Calculated properties

LAK ΔSCF on r²SCAN geometries gives an In atom (with a share of the trapped electrons; neighbours O at 2.12, 2.19, 2.21 and 2.49 Å; nearest metal In at 2.70 Å; 3.76 Å from the defect) at interstitial H (charge -1; as a hydroxyl; nearest metals Ga at 2.4 Å, Ga at 2.5 Å, In at 2.6 Å, Ga at 2.8 Å and In at 3.2 Å) in In-Ga-Zn oxide (amorphous, 2:3:1 metal atomic ratio) (remark: not checked against measurements; a learned potential made the glass; the structure isn't a minimum in HSE06; metals trap two of the electrons, and in HSE06 such forms are almost never as stable as charge +1; without the cell's charged background, about 0.2 eV higher per unit of positive charge) an In 3d XPS binding energy shift vs. the mean over In atoms in the defect-free film of -0.26 eV.
r2SCAN meta-GGA predicts that a complex of B at the Al position and S at the N position in AlN (aluminum nitride) (in the q = -1 charge state) (remark: such values missed their lab check) has a mean initial-state N 1s binding energy shift of 2 atoms at 1.9 Å from the defect centre, relative to the pristine crystal of -0.57 eV, a N 1s binding energy shift relative to defect-free bulk in the initial-state approximation (single atom 2.0 Å from the defect centre) of -0.36 eV, a mean initial-state N 1s binding energy shift of 2 atoms at 4.1 Å from the defect centre, relative to the pristine crystal of -0.76 eV, a N 1s binding energy shift relative to defect-free bulk in the initial-state approximation (single atom 4.2 Å from the defect centre) of -1.10 eV and a N 1s binding energy shift relative to defect-free bulk in the initial-state approximation (single atom 5.0 Å from the defect centre) of -0.59 eV.
r²SCAN with HSE06 band edges predicts that Pt on Hf's site in HfZrO4 [P21] (an ordered alloy, in the growth that favours it most, with chemical potentials relative to the elements of 0 eV for Pt and -9.21 eV for Hf) (remark: not checked against measurements) has an E_form at the VBM (q = +2) of -0.29 eV, an E_form at the VBM (q = 0) of 1.48 eV, an E_form at the VBM (q = -1) of 4.31 eV, an E_form at the VBM (q = -2) of 7.48 eV, an E_form at the VBM (q = -3) of 11.67 eV and an E_form at the VBM (q = -4) of 15.41 eV.
RPBE//r²SCAN+rVV10 predicts that the reaction HCl(g) → Cl(surface) + 1/2 H2(g) on Au(111) surface carrying 1.1 adsorbed chlorine atoms per nm², with no termination before adsorption (in-plane supercell area: 0.87 nm2) (remark: r2SCAN+rVV10 missed its lab check) has a mean ΔE_rxn from zero up to this coverage of 0.36 eV.
LC-ωPBE-D3(BJ)/SMD//B3LYP-D4 predicts that the aqueous oxidation of the Si-Si bond of SiHF-Si on an edge of a ten-atom cage cut from silicon and capped with H, as on a (100) face (a cluster model of silicon) by H2O2 with HCl (3 further explicit waters, etchant at 1 mol/L, its parts already together, one-step oxidation) (remark: this method missed its lab check) has a relative Gibbs energy of the pre-reactive complex (25 °C, separated reactants as zero) of 30.0 kJ/mol, a TS free energy vs. isolated reactants (3 new Si-O bonds, Si-Si and O-O cleaved, 2 H transfers) at 25 °C of 102.1 kJ/mol and a ΔG_PC relative to isolated reactants (T = 25 °C) of -476.5 kJ/mol.
HSE06 hybrid DFT predicts that C on S's site next to C on S's site in 2H-MoS2 [P63/mmc] (2H polytype, at the measured lattice, charge -2, D3h symmetry, local vibrational mode: the 3rd highest of 4, shared by the defect's C and C, 2-fold degenerate) has a vibrational frequency in the harmonic approximation of 708 cm-1.
PBEsol ΔSCF on r²SCAN+rVV10 geometries gives an N atom (in C16H40N4Ta, which has no bond to the surface; bonded to C and Ta) of reacted Ta(NtBu)(NEt2)3 (turned into C16H40N4Ta (with H from the slab, with no bond to the surface)) on (0001) surface of β-Si3N4 with OH and NH coverages of 6.0 and 6.0 nm⁻² (surface concentration Γ = 0.67 nm⁻²) (remark: not checked against measurements; the surface is metastable, as it has a lower form; other products may be lower) a core-level N 1s binding-energy shift (relative to N bonded to C and Ta in gaseous Ta(NtBu)(NEt2)3) of 1.22 eV.
HSE06 hybrid DFT gives a vacant As site in AlAs (aluminum arsenide) (N↑ − N↓ equivalent to 0 μB at q = +3 and 1 μB at q = +2) (remark: one charge is never the lowest (negative U); such values missed their lab check) a Franck–Condon relaxation energy in charge state +3 after a vertical transition from charge state +2 of 0.61 eV, a Huang–Rhys S of the final charge state +3 after a vertical transition at the geometry of charge state +2 of 32, a 1D effective phonon energy ħΩ, charge +3, +3/+2 CCD of 19 meV, a Franck–Condon relaxation energy in charge state +2 after a vertical transition from charge state +3 of 0.43 eV, a Huang–Rhys S of the final charge state +2 after a vertical transition at the geometry of charge state +3 of 23 and a 1D effective phonon energy ħΩ, charge +2, +3/+2 CCD of 18 meV.
LC-ωPBE-D3(BJ)/SMD//B3LYP-D4 gives SiF3-SiH3 + HF + H3O⁺ (aqueous Si–Si cleavage, Si cluster model) (reactants plus 3 explicit H2O, preformed etchant complex conc. 1 M, associative mechanism) (remark: this method missed its lab check; the change with temperature is unreliable) a log10 of the Eyring rate constant per bond (s⁻¹) at 80 °C and 1 M preassociated etchant of -11.9.
r²SCAN with a full core hole gives an O atom (neighbours Ga at 1.81 Å (which has 4 O), Zn at 1.83 Å (3 O), Zn at 1.96 Å (4 O); 2.87 Å from the defect) at an O vacancy (charge +2; the missing O was bonded to 1 In, 1 Ga and 1 Zn; nearest metals Zn at 2.4 Å, Ga at 2.8 Å, In at 2.9 Å, Ga at 3.1 Å and Ga at 3.2 Å) in In-Ga-Zn oxide (amorphous, 1:2:1 metal atomic ratio) (1 eV line broadening, absolute energy scale set by the measured peak of ZnO) (remark: not checked against measurements; a learned potential made the glass) a peak absorption cross section at the oxygen K edge (1st peak out of 3) of 1.27 Mb, an absolute height of the 2nd of 3 peaks in the oxygen K-edge absorption spectrum of 0.87 Mb and an O K-edge XANES intensity at the top of peak 3 of 3 (as a cross section) of 0.38 Mb.
PBEsol on HSE06 geometries gives a complex of Ge at the Y position and Hf at the Y position in cubic yttrium oxide (charge -1, spin 1/2, on the Y site with 6 O at a mean 2.28 Å and the Y site with 6 O at a mean 2.28 Å, about C1 symmetry, nucleus: Ge with 2 O at 1.91 to 1.95 Å, part of the defect and with the most spin) (remark: the isotropic part lacks core polarization) a ⁷³Ge isotropic HF parameter a of -57.0 MHz and an anisotropic ⁷³Ge hyperfine coupling constant b (A∥ = a + 2b) of -26.3 MHz.
rev-vdW-DF2 gives the band of the C-C stretch of CH3 bonded to C (mixed with the N-C stretch of CH2 bonded to C and N; the 3rd highest in wavenumber of 3 such; 2 modes per cell) at the reacting site after the step Hf(NEtMe)4 → Hf(NEtMe)3* + NEtMe* on clean (100) face of silicon with p(2×2)-ordered buckled dimers (slab model with a cell area of 1.2 nm²) (remark: not checked against measurements; the product may have lower forms) an I_IR per cell (E ⊥ surface) of 17 km/mol.
RPBE//r²SCAN+rVV10 gives the etch reaction ScF3(s) + 2 NMe3(g) → ScF3(NMe3)2(g) of bulk solid ScF3 [Pm-3m] (remark: only r2SCAN+rVV10 has a lab check's verdict) a ΔE_rxn per atom removed (overall reaction) of 0.63 eV.
HISS gives an O vacancy decorated with 2 H atoms in the interfacial region of Al2O3 on Al0.25Ga0.75N(0001) (depth 0.8 Å in a-Al2O3 from interface 1 with the Ga face (0001) of Al0.25Ga0.75N) (remark: one site in one model; a metastable level in HSE06; the passivant doesn't stay bonded at the defect; the same calculation in HSE06 missed its lab check) a trap energy E_T − E_V for the +2/+1 transition, with respect to the Al0.25Ga0.75N valence band of 4.07 eV and a trap energy E_T − E_V for the +1/0 transition, with respect to the Al0.25Ga0.75N valence band of 1.70 eV.
rev-vdW-DF2//r²SCAN+rVV10 gives the reaction Zn* + 2 F* + CF3COOH(g) → Zn vacancy + ZnF(CF3COO)(g) + HF(g) at a top Zn atom (originally bonded to 5 F) on ZnF2(110) surface (in-plane supercell area: 1.65 nm2) (remark: r2SCAN+rVV10 missed its lab check on which materials etch) a ΔE_rxn per atom removed (overall reaction) of 3.05 eV.
HSE06 (relaxed in HSE06) gives V_O in amorphous In-Zn-O (In:Zn = 1:2 at. ratio) (remark: a learned potential made the glass; not checked against measurements; the RPA puts such levels lower in energy; some of its traps are shallow in r2SCAN, and may ionise in a larger cell) a sample-to-sample standard deviation of the ε(+2/0) charge transition level, each charge state at its most stable site of 0.11 eV.
r²SCAN-D4/SMD//B3LYP-D4 gives the Ti(OH)3-OSi(OH)3 + HF2⁻ reaction in water (Ti–O bond breaking, Ti silicate cluster model) (3 added explicit waters, c(etchant) = 1 mol/L, via initial addition of the new group to the metal) (remark: this method missed its lab check; the metal has fewer neighbors than in many solids, so may react far more easily than its film; the metal may hold too few waters; ωB97M-V's barriers on metals are below measured ones; forms with a further bridge, which can be much lower, were left out) a largest free energy barrier at 25 °C measured from the reactants or any preceding minimum of 32.7 kJ/mol and a common logarithm of the transition-state theory (TST) rate per bond per second in 1 molar etchant at 25 °C of 7.1.
HSE06 hybrid DFT predicts that O interstitial near the amorphous HfO2/amorphous Al2O3 interface (a-HfO2 side, 3.1 Å from interface 1, nearest neighbors 2 Hf and 1 O (q = +2), 3 Hf (q = -2)) (remark: one site in one model; this method missed its lab check) has a Fermi-contact term A_iso for O-17, atom of highest spin density, q = +1 of -51.1 MHz.
r²SCAN on HSE06 geometries predicts that Os at the Hf position in monoclinic hafnium oxide [No. 14] (charge +2, spin 1, about C1 symmetry, nucleus: Os with 7 O at 1.88 to 2.09 Å, part of the defect and with the most spin) (remark: transition-metal guests' couplings missed their lab check; the orbital term is left out, and may be large; the isotropic part lacks core polarization; in a test radical the isotropic part was over 25% off the all-electron value) has a ¹⁸⁹Os anisotropic hyperfine parameter b (A_∥ = a + 2b) of 20.8 MHz.
r²SCAN+rVV10 predicts that substitutional defect Sb_S in an unsupported GaS sheet one monolayer thick (remark: a lower bound, as the guest's own compounds aren't counted; not checked against measurements) has a formation energy of the neutral defect (Ga-rich, Sb from solid Sb) of 1.42 eV and a formation energy of the neutral defect (S-rich, Sb from solid Sb) of 2.89 eV.
PBEsol ΔSCF on HSE06 geometries predicts that a Si atom (bonded to 3 O at 1.60 to 1.62 Å and 1 N at 1.86 Å; 2.4 Å from the defect's centre; 2.6 Å into the amorphous SiO2 from the interface at the Si face (0001) of 4H-SiC) at interstitial H (charge +1; 1.4 Å into the amorphous SiO2 from the interface at the Si face (0001) of 4H-SiC) in a stack of N-incorporated SiO2 on the polar surfaces of 4H-SiC (remark: atoms' shifts narrowly missed their lab check; one small model of the interface; the frozen core made Si's shifts 12% too large in test molecules) has a ΔBE (Si 2p, same atom, with defect minus without) of 1.05 eV, a Si 2p core-level shift in the initial-state approximation, with respect to the same atom in the absence of the defect of 1.05 eV and a ΔE_B^final(Si 2p), screening term only, vs. the same atom without the defect of 0.00 eV.
HSE06 on r²SCAN geometries predicts that an O atom (bonded to 3 Ga; 3.01 Å from the defect) at an O vacancy (charge 0; the missing O was bonded to 2 Ga and 1 Zn; nearest metals Ga at 1.5 Å, Ga at 1.6 Å, Zn at 1.6 Å, Zn at 3.7 Å and Ga at 3.8 Å) in amorphous gallium-zinc oxide (2:1 Ga:Zn) (remark: such values missed their lab check; a learned potential made the glass) has a ¹⁷O quadrupolar coupling constant C_Q of 4.71 MHz.
PBEsol on HSE06 geometries predicts that Cl on O's site next to Ga on Al's site in alpha-Al2O3 [R-3c] (charge +2, spin 1/2, about C1 symmetry, nucleus: Al with 5 O at 1.77 to 2.04 Å and 1 Cl at 2.27 Å, 2.01 Å from the atom with the most spin) (remark: the isotropic part lacks core polarization) has an isotropic hyperfine parameter a for ²⁷Al of -8.41 MHz and an axial part b of the aluminum-27 hyperfine interaction (A∥ = A_iso + 2b) of 0.54 MHz.
HSE06-D3(BJ)//r²SCAN+rVV10 gives the etch step Br2(g) → Br (on a further Ge and a further Ge) + Br (on a further H), with the surface's Ge-Ge and Ge-H parted, which frees HBr (the first reaction of Br2 near the Ge-Ge back bond of (*Ge)GeBr3; once the site has reacted with 2 HBr) on Ge(111) terminated with one H per outermost Ge atom (in-plane supercell area: 1.25 nm2) (remark: not checked against measurements) a pre-reaction adsorption energy, negative for a bound state of -0.50 eV and a reaction energy referenced to the separated reactants of 0.06 eV.
PBEsol on rescaled r²SCAN geometries predicts that an added bromine atom in amorphous TaN (in one cell, at the highest saddle of the easiest endless path, with nearby atoms Ta 2.44, Ta 2.52, Ta 2.57, N 2.63, N 2.63, N 2.67, N 2.73, N 2.74, Ta 2.93, Ta 3.04 Å away, without zero-point energy) (remark: not checked against measurements; for H in metallic glasses such barriers are mostly above the measured ones; a learned potential made the glass) has an energy barrier to permeation per permeating atom measured from gas-phase Br2 of 4.74 eV.
HSE06 + one-dimensional multiphonon theory gives Os on Sn's site in rutile SnO2 [P42/mnm] (net spin 2 μB at charge +2 and 3 μB at charge +1, in a metastable form at charge +2) (remark: other routes probably dominate; such values missed their lab check badly, and real capture can be far faster) a direct MPE hole capture cross section at room temperature (initial charge +1) of 3.5e-20 cm², a direct MPE hole capture cross section at 150 K (initial charge +1) of 4.2e-21 cm², a direct MPE hole capture cross section at 450 K (initial charge +1) of 8.5e-20 cm², a C_p (300 K, direct multiphonon capture, defect charge q = +1 before capture) of 3.5e-13 cm³/s and an apparent activation energy E_σ for hole capture at charge +1, from the cross-section near 300 K of 0.06 eV.
HSE06 hybrid DFT gives a complex of Ca at the Ga position and a vacant Ga site in beta-gallium oxide [No. 12] (first Ga site 4-coordinate by O, mean 1.84 Å, second Ga site 4-coordinate by O, mean 1.84 Å, spin-only moments 3 μB (charge +3) and 4 μB (charge +2)) (remark: it has rearranged away from the named sites; the same atoms are lower as another defect; the spin is unsure; one charge is never the lowest (negative U); one vibration describes it poorly; the host also self-traps holes; such barriers missed their lab check, and real ones can be far lower) a classical barrier to hole trapping by the defect in charge state +2, from configuration-coordinate curves of 0.75 eV.
ωB97M-V//ωB97X-D3(BJ) gives gaseous SnMe2(NMe2) (name: (dimethylamido)dimethyltin) a Sn 5p contribution to the orbital from which the electron is removed in vertical ionisation of 41 %, a N 2p contribution to the orbital from which the electron is removed in vertical ionisation of 19 %, a Sn 5s contribution to the orbital from which the electron is removed in vertical ionisation of 15 % and a H 1s contribution to the orbital from which the electron is removed in vertical ionisation of 7 %.
PBE0-D3(BJ) on r²SCAN+rVV10 geometries predicts that one triplet O2 molecule in amorphous-phase GeO2 (site of lowest insertion energy in one supercell, nearest atom of the unperturbed glass 3.22 Å from its center, tightest contact O–O 3.14 Å) (remark: not checked against measurements; a learned potential made the glass; the search can miss sites where the gas takes an electron or reacts) has an energy of solution from the gas phase (negative if energetically favourable) of -0.20 eV.
rev-vdW-DF2 gives the elementary step AlH(CH3)2* + RuCl4* → AlH(CH3)2Cl* + RuCl3* on Al/Ru-terminated RuAl(110) (remark: close to its periodic image, so may depend on the cell's size; the barrier may be too low, as DFT didn't follow the whole path) a TS Ru···Cl distance (bond cleavage) of 3.57 Å, an Al-Cl bond length in the transition state (forming bond) of 3.00 Å, a transition-state imaginary-mode wavenumber with immobile slab atoms, sign dropped of 66 cm-1, a Bader charge on the adsorbate in the transition state (net) of -1.67 e and a zero-point vibrational energy correction to the forward reaction barrier of 0.00 eV.
r²SCAN molecular dynamics predicts that one impact of a neutral 50 eV Ar atom on Si0.5Ge0.5(100)-(2×1), with one Cl on each dimer atom (incident at 55° from the normal, on a line that passes 1.64 Å from Cl 2.0 Å above the top and 1.44 Å from Cl 1.9 Å above the top, slab at 0 K) (remark: not checked against measurements; one trajectory, not a mean) has a kinetic energy E_k of Ar after scattering from the surface of 22.66 eV, a fraction of incident energy retained by the reflected Ar of 45.3 %, an exit angle of the scattered Ar from the surface normal of 53 degrees and an Ar scattering angle on reflection (0 = undeflected) of 72 degrees.
ωB97X-D3(BJ) gives the gas-phase protolysis Pt(CH3)CpCl2 + HCl → PtCpCl3 + CH4 a ΔS of reaction at 1 bar and 298 K of 9.8 J/(mol K) and a ΔZPE of reaction of 5.1 kJ/mol.